Simulation summary

[rev-vdW-DF2] NiCl adsorbed on Si-terminated NiSi2(111) precovered with 7.8 H per nm², 1.15 nm² cell (remark: this method missed its lab check on clean surfaces; an adsorbed state may be short-lived): formation energy (against Ni(s), HCl(g) and H2(g)) = -0.58 eV, change in adsorption energy from the clean surface (positive if weaker) = 0.77 eV
[HISS] oxygen vacancy near the a-La2O3/a-SiO2 interface, 1.5 Å into the amorphous La2O3 from interface 2, at a site bonded to 4 La, Fermi level at the VBM of amorphous La2O3, against O2 molecules (remark: one site in one model; the defect moves or rebonds away from this site; not converged with the cell's size; not checked against measurements): formation energy (charge -1) = 10.87 eV
[rev-vdW-DF2] C2H5 adsorbed on Rh(111) with a precoverage of 9.9 CO nm⁻², 1.01 nm² cell (remark: this method missed its lab check on clean surfaces): formation energy (against CH4(g) and H2(g)) = 1.52 eV, change in adsorption energy from the clean surface (positive if weaker) = 0.57 eV
[HISS] interstitial In atom in the vicinity of the a-Al2O3/a-InGa3Zn2O8 interface, 4.9 Å into the amorphous Al2O3 from interface 2, bonded to 5 O at charge +3, bonded to 2 O at charge +1, Fermi level at the VBM of amorphous InGa3Zn2O8, against tetragonal In (remark: one site in one model; includes a wider rearrangement of the stack; the defect moves or rebonds away from this site; a hybrid's energy for a metal is a doubtful reference; not checked against measurements): formation energy (charge +3) = -9.45 eV, formation energy (charge +2) = -5.57 eV, formation energy (charge +1) = -1.93 eV
[r2SCAN+rVV10//rev-vdW-DF2] CH3C(O)CHC(CH2)O adsorbed on Al-terminated NiAl(100) (remark: the same calculation in rev-vdW-DF2 missed its lab check): formation energy (against CH4(g), H2O(g) and H2(g)) = 1.86 eV
[r²SCAN] Si vacancy near the interface of a HfO2/SiO2 stack on Si(110), 4.4 Å into the Si from interface 4, the lower (110) face of Si against SiO2, at a site bonded to 4 Si, Fermi level at the VBM of Si, against Si (remark: one site in one model; a nearby site is lower; a lower state of another sort isn't counted; a broken-symmetry spin state; not checked against measurements): formation energy (charge 0) = 3.74 eV
[rev-vdW-DF2] SiH2CH3 adsorbed on Si-terminated Mo3Si(110) precovered with 17.7 Mo per nm², 1.35 nm² cell (remark: this method missed its lab check on clean surfaces; an adsorbed state may be short-lived): formation energy (against CH4(g), SiH4(g) and H2(g)) = -1.67 eV, change in adsorption energy from the clean surface (positive if weaker) = -0.59 eV
[rev-vdW-DF2] HCO adsorbed on the (110) face of molybdenum with an existing adlayer of 2.3 acac/nm², 1.75 nm² cell, acac: acetylacetonate (remark: this method missed its lab check on clean surfaces; the layer rearranges into a higher form than its reference, and a lower one may exist; the layer has a lower arrangement that the search missed): formation energy (against CH4(g), H2O(g) and H2(g)) = 0.56 eV
[optB88-vdW//rev-vdW-DF2] CH3CH2O adsorbed on Ru(0001) with a precoverage of 5.9 CH3 nm⁻², 1.02 nm² cell (remark: the same calculation in rev-vdW-DF2 missed its lab check on clean surfaces): formation energy (against CH4(g), H2O(g) and H2(g)) = 0.76 eV, change in adsorption energy from the clean surface (positive if weaker) = 0.14 eV
[HISS] near-interface C interstitial in nitrided SiO2/4H-SiC on the polar faces, 5.4 Å into the 4H-SiC from interface 2, the C face, (000-1), of 4H-SiC against nitrided SiO2, bonded to 1 C + 2 Si at charge +2, bonded to 4 Si at charge -2, Fermi level at the VBM of 4H-SiC, against graphite (remark: one site in one model; not checked against measurements): formation energy (charge +2) = 3.86 eV, formation energy (charge +1) = 4.74 eV, formation energy (charge 0) = 6.41 eV, formation energy (charge -1) = 9.58 eV
[r2SCAN+rVV10//rev-vdW-DF2] Al(hfac) adsorbed on Al-terminated θ-CuAl2(001) precovered with 8.2 F per nm², 1.83 nm² cell, hfac: hexafluoroacetylacetonate (remark: the same calculation in rev-vdW-DF2 missed its lab check on clean surfaces; the surface itself rearranges; may include a further rebuilding of the surface): formation energy (against Al(s), H2O(g), CH4(g), HF(g) and H2(g)) = 7.48 eV, change in adsorption energy from the clean surface (positive if weaker) = -0.08 eV
[rev-vdW-DF2] atomic N adsorbed on Si-terminated NbSi2(10-12) precovered with 15.6 Si per nm², 1.53 nm² cell (remark: this method missed its lab check on clean surfaces; the surface itself rearranges; the layer rearranges into a lower form than its reference; the layer has a lower arrangement that the search missed; the layer is metastable): formation energy (against NH3(g) and H2(g)) = -0.18 eV, change in adsorption energy from the clean surface (positive if weaker) = 0.22 eV
[HSE06] oxygen vacancy (V_O) in amorphous indium germanium oxide with In:Ge = 5:1, mean over 4 sites with 3 In around the O site, Fermi level at the conduction band minimum, against ½O2 (remark: a learned potential made the glass; not checked against measurements): formation energy (charge +2) = 1.95 eV
[DD-PBE0] interstitial H in amorphous In-Si oxide (In:Si = 14:1), mean over sites, Fermi level at the conduction band minimum, against ½H2 (remark: a learned potential made the glass; not checked against measurements; some of its traps are shallow in r2SCAN, and may ionise in a larger cell): formation energy (charge -1) = 0.88 eV
[RPBE//rev-vdW-DF2] SiHI2 adsorbed at 2.9 PF3 nm⁻² precoverage on the Ni-terminated δ-Ni2Si(100) surface (axes b<a<c), 1.05 nm² cell (remark: the same calculation in rev-vdW-DF2 missed its lab check on clean surfaces; the layer rearranges into a higher form than its reference, and a lower one may exist): formation energy (against HI(g), SiH4(g) and H2(g)) = -1.82 eV
[rev-vdW-DF2] CNH2(ads) on Pt(111) (remark: this method missed its lab check): formation energy (against CH4(g), NH3(g) and H2(g)) = 0.53 eV